Calculated properties

W0.875Cr0.125Te2 (P63/mmc), random alloy by r2SCAN+rVV10 → mixing enthalpy ΔH_mix 13.4 meV/atom, ΔH_mix/[x(1 − x)] 0.368 eV per shared site, net spin magnetization 0.00 Bohr magnetons per atom
(GdxLa1−x)2Sn2O7 (x = 0.625) (Fd-3m, no. 227), disordered solid solution by r2SCAN meta-GGA → mixing enthalpy ΔH_mix 1.2 meV/atom, ΔH_mix/[x(1 − x)] 0.027 eV per shared site, net spin magnetization 0.00 Bohr magnetons per atom
GexRh1−xSe (x = 0.875) (Pnma, no. 62), disordered solid solution by r2SCAN+rVV10 (remark: The cell didn't keep the structure that is given, since its layers have bonded to each other (one Rh-Se contact between them has closed from 3.13 to 2.43 Å), so its values are those of a distorted form) → mixing enthalpy ΔH_mix 43.2 meV/atom, ΔH_mix/[x(1 − x)] 0.790 eV per shared site, density 5.83 g/cm3, excess volume over the linear Vegard interpolation between end members -3.2 %
IrxTi1−xO2 (x = 0.25) (P42/mnm, no. 136), disordered solid solution by r2SCAN meta-GGA → mixing enthalpy ΔH_mix 32.9 meV/atom, ΔH_mix/[x(1 − x)] 0.527 eV per shared site, net spin magnetization 0.02 Bohr magnetons per atom
GexV1−xS (x = 0.875) (Pnma, no. 62), disordered solid solution by r2SCAN+rVV10 (remark: The cell didn't keep the structure that is given, since its layers have bonded to each other (one V-S contact between them has closed from 3.18 to 2.51 Å), so its values are those of a distorted form) → mixing enthalpy ΔH_mix 57.5 meV/atom, ΔH_mix/[x(1 − x)] 1.051 eV per shared site, net spin magnetization 0.00 Bohr magnetons per atom, density 4.21 g/cm3, excess volume over the linear Vegard interpolation between end members -1.2 %
GdxY1−xNbO4 (x = 0.625) (C2/c, no. 15), disordered solid solution by r2SCAN meta-GGA → mixing enthalpy ΔH_mix 0.6 meV/atom, net spin magnetization 0.00 Bohr magnetons per atom
ZnxCu1−xWO4 (x = 0.5) (P2/c, no. 13), disordered solid solution by r2SCAN meta-GGA (remark: The cell didn't keep the structure that is given, since it was strained by 5%, so its values are those of a distorted form) → mixing enthalpy ΔH_mix 5.6 meV/atom, ΔH_mix/[x(1 − x)] 0.135 eV per shared site, net spin magnetization 0.00 Bohr magnetons per atom, excess volume over the linear Vegard interpolation between end members 0.1 %
GexIr1−xO2 (x = 0.5) (P42/mnm, no. 136), disordered solid solution by r2SCAN meta-GGA → mixing enthalpy ΔH_mix 43.2 meV/atom, ΔH_mix/[x(1 − x)] 0.519 eV per shared site, net spin magnetization 0.06 Bohr magnetons per atom, excess volume over the linear Vegard interpolation between end members 0.8 %